First-principles data

PBE0-D3(BJ) gives gaseous GaH2(vinyl) a μ of 0.81 D, a HOMO energy, E<sub>HOMO</sub> of -8.04 eV, a calculated HOMO–LUMO gap of 6.29 eV, a ZPE of 144.4 kJ/mol, a S°(298 K) of 297 J/(mol K) and a strongest IR band position (harmonic) of 1982 cm^-1.